Calculated properties

Compound  Symmetry  System  Method  Result
Pb5S2SeTe2  C2/m  neutral Se-on-Pb antisite (next to 2 S, 1 Se and 3 Te), 30-atom cell, from the pure elements  PET-OMAD-S (machine-learned potential)  E_f 1.89 eV
Zr2NbCN2  P-3m1, no. 164  substitutional silicon on the carbon site, Si doping level: 11.1%  HSE06  D(E) averaged from about 0.4 eV below to about 0.4 eV above EF 0.259 states/eV per atom